crystal; case; functional; ⟨d(Si–O)⟩ over 4 O neighbors of the defect Si [angstrom]; total spin magnetic moment [μ_B]
ZnO; Ag–Si defect pair (Ag_Zn–Si_Zn), charge +1, C1 symmetry; DFT-r2SCAN; 1.656; 0